Computed values

Fe (Im-3m), cleavage through a sheet of Si on Fe sites in the (100) plane, 3.22 Si per nm² or 1 per 4 primitive cells of the plane, neutral cell, cut between atomic planes 1.39 Å apart; PBEsol; cohesive stress at a rigid separation of 0.25 Å: 27.4 GPa; cohesive stress at a rigid separation of 0.45 Å: 37.0 GPa; cohesive stress at a rigid separation of 0.65 Å: 39.2 GPa; cohesive stress at a rigid separation of 0.9 Å: 35.0 GPa; cohesive stress at a rigid separation of 1.4 Å: 20.1 GPa; cohesive stress at a rigid separation of 2.2 Å: 8.88 GPa
TaN (P-6m2), cleavage fracture on a (10-10) plane decorated with Al_Ta substitutional defects, WC structure type, 2.95 Al/nm² = 1 per 4 primitive 2D cells, no net cell charge, interplanar spacing at the cut 1.70 Å, terminations N and Ta on the two faces; r²SCAN (remark: r2SCAN probably overstates the clean faces' magnetism); cohesive stress at a rigid separation of 0.25 Å: 41.3 GPa; cohesive stress at a rigid separation of 0.45 Å: 49.3 GPa; cohesive stress at a rigid separation of 0.5 Å: 49.6 GPa; cohesive stress at a rigid separation of 0.65 Å: 47.3 GPa; cohesive stress at a rigid separation of 0.9 Å: 35.1 GPa; cohesive stress at a rigid separation of 1.4 Å: 11.2 GPa
Rh (Fm-3m), cleavage on the (311) plane, cut between atomic planes 1.15 Å apart; r²SCAN (remark: r2SCAN probably overstates the clean faces' magnetism); cohesive stress at a rigid separation of 1.05 Å: 27.5 GPa; cohesive stress at a rigid separation of 1.4 Å: 20.8 GPa; cohesive stress at a rigid separation of 1.9 Å: 12.8 GPa; cohesive stress at a rigid separation of 2.6 Å: 5.57 GPa; cohesive stress at a rigid separation of 3.6 Å: 1.46 GPa
RuO$_2$ (P4$_2$/mnm), brittle cleavage parallel to the (001) crystallographic plane, rutile structure, cleaved between atomic layers 1.55 Å apart, both surfaces terminated by Ru and O; r²SCAN (remark: alternating moments, which are left out, would lower it); cohesive stress at a rigid separation of 1.05 Å: 24.4 GPa; cohesive stress at a rigid separation of 1.4 Å: 13.9 GPa; cohesive stress at a rigid separation of 1.9 Å: 6.12 GPa; cohesive stress at a rigid separation of 2.6 Å: 2.01 GPa; cohesive stress at a rigid separation of 3.6 Å: 0.47 GPa
Ru (P6$_3$/mmc), cleavage fracture on a (0001) plane decorated with Ta_Ru substitutional defects, 1 Ta per 2 primitive in-plane unit cells (planar density 7.9 × 10¹⁴ cm⁻²), electrically neutral cell, fracture plane between layers initially 2.13 Å apart; r²SCAN; cohesive stress at a rigid separation of 2.2 Å: 7.91 GPa